Simulation summary

crystal & case & method & remark & result \\
\hline
amorphous InGaZnO4 of low density (5.53 g/cm³) & O atom (bonded to 1 In and 3 Zn; 3.02 Å from the defect) at interstitial H (charge -1; as H on metal; nearest metals Ga at 1.6 Å, In at 2.5 Å, In at 2.5 Å, Zn at 2.6 Å and Ga at 2.6 Å) & r2SCAN & not checked against measurements; a learned potential made the glass; usually not the lowest form at this charge; without the cell's charged background, about 0.2 eV higher per unit of positive charge; with the core hole its sign may differ & initial-state O 1s core-level shift (CLS) from the mean O binding energy in the defect-free film 0.54 eV; change in the atom's initial-state O 1s binding energy on introducing the defect -0.02 eV \\
methylated amorphous SiO2 (a model of SiOCH), with 2.8 Si-CH3 and 1.4 OH per nm² & reaction C-H* + RuO4 → C-(RuO4·H)* at a full inhibitor layer of butyl(dimethylamino)dimethylsilane (bound by SiMe2(nBu)(NMe2) + H* → SiC6H15* + C2H7N; 0.7 per nm²), 1.45 nm² cell & optB88-vdW//r2SCAN+rVV10 & not checked against measurements; one patch of a glass that a learned potential made; the slab may have a lower form & ΔE‡ relative to the separated reactants 0.82 eV; activation barrier relative to the adsorbed state 1.37 eV; transition-state energy difference between the inhibited and uninhibited surfaces (inhibited − uninhibited, each at its best site) 0.13 eV; reaction energy before product desorption, relative to the separated reactants -0.65 eV \\